Computed values

Formula & Symmetry & Case & Method & Remark & Result \\
\hline
C$_2$NSi$_3$W$_6$ & P2 & (001) biaxial strain, ε = +1% & r2SCAN-L & - & density of states within about 0.4 eV of the Fermi energy 0.470 states/eV per atom \\
Cu$_2$Lu$_2$PbS$_6$Sr & Amm2 & - & AM05 & - & V/N 20 Å³/atom \\
Sr3NbFe2O9 & P-3m1 & - & optB86b-vdW & - & density of states within about 0.4 eV of the Fermi energy 0.270 states/eV per atom; spin polarization near the Fermi level -36.02 %; largest single-site spin moment (m$_{max}$) 2.673 μB \\
CuV$_9$ & Cmmm & - & PET-OMat-S (machine-learned potential) & without LO-TO splitting & top zone-centre optical mode 251 cm^-1 \\
HfPt$_2$ & I4/mmm & - & AM05 & - & density of states within about 0.2 eV of the Fermi energy 0.566 states/eV per atom; Fermi-surface average of v$_F$ 4.297 10⁵ m/s \\
Ag$_3$Al$_4$ & R$\bar{3}$m & - & PET-OMAD-S (machine-learned potential) & - & V/N 16 Å³/atom \\
Al$_9$N$_2$Y$_3$ & P$\bar{3}$m1 & - & HSE06 hybrid DFT & - & ΔH$_f$ -0.4 eV per atom \\
BiO$_6$Sr$_2$Ta & C2/m & - & MACE-MPA-0+D3(BJ) (machine-learned potential) & - & V/N 15 Å³/atom \\
Rb3NaAg2Bi2 & Pm & - & DSH & - & calculated direct band gap 1.411 eV \\
Al$_4$Br$_6$CO & R3m & - & HSEsol & - & calculated direct band gap 2.979 eV; m$_h$* (harmonic average over directions) 1.117 mₑ \\
MoNbS$_8$W$_2$ & Pmm2 & shear strain of +3.6% between the [001] and [100] directions & r2SCAN+D3(BJ) & - & avg. NN distance r$_{NN}$ 2.401 Å; shortest center-to-vertex distance in the S coordination polyhedron 2.396 Å; longest center-to-vertex distance in the S coordination polyhedron 2.450 Å \\
Pt$_2$S$_4$Se$_2$Zr & P3m1 & - & rev-vdW-DF2 & - & V/N 20 Å³/atom \\
Cr$_3$Cu$_2$S$_8$Ta & R$\bar{3}$m & - & SevenNet-0 (machine-learned potential) & not the ground state & C$_{44}$ 30.19 GPa; polycrystalline Poisson's ratio ν (Hill average) 0.338; isotropic aggregate V$_P$ 5.288 km s⁻¹; transverse acoustic velocity v$_T$ in polycrystalline form 2.615 km s⁻¹; Debye temperature from elastic wave velocities 335.4 K \\
C$_4$H$_{12}$CuN$_2$O$_4$ & P2$_1$/c & P = 1 GPa & r2SCAN meta-GGA & - & electron effective mass 4.57 mₑ \\
Co$_2$MnPt$_8$ & C2/m & lattice parameters set to MnCo$_2$Ni$_8$ values & DFT (PBEsol) & doubtful & magnetization M 0.4 μB per atom \\
Mo4Rh3Ni3 & P3m1 & - & MACE-MPA-0 (machine-learned potential) & - & V/N 14 Å³/atom \\
HgMg$_3$Se$_8$Zn$_4$ & P3m1 & (0001) biaxial strain, ε = -1% & PET-MAD-S 1.6 (machine-learned potential) & - & elastic strain energy 1.554 meV/atom; average in-plane stress (σ$_{xx}$ + σ$_{yy}$)/2 (tensile > 0) -1.009 GPa \\
Mg2CdBr6 & C2/m & - & rev-vdW-DF2 & - & ΔH$_f$ -1.5 eV per atom \\
Co$_4$GeSi & Pmc2$_1$ & lattice parameters set to Ru$_4$SiGe values & DFT (PBEsol) & - & bulk elastic modulus 61 GPa \\
Fe$_4$Ni$_3$Pt$_2$ & Imm2 & - & DFT (PBEsol) & - & V/N 12 Å³/atom \\
Rh3Ni4 & C2/m & - & PET-OMat-S (machine-learned potential) & - & V/N 12 Å³/atom \\
AlCoNbPt & F$\bar{4}$3m & - & MACE-MPA-0 (machine-learned potential) & - & ΔH$_f$ -0.5 eV per atom \\
Pb$_3$Se$_2$SnTe$_2$ & P4/mmm & -0.75% [110] uniaxial strain & GFN1-xTB (tight binding) & - & elastic strain energy 1.562 meV/atom; uniaxial tensile stress (negative in compression) -2.420 GPa \\
Co$_3$Ni$_4$RuSi$_4$ & Cc & - & SevenNet-l3i5 (machine-learned potential) & doubtful: it relaxed to a cell whose proportions differ from the given one's by over 8% & ΔH$_f$ -0.5 eV per atom \\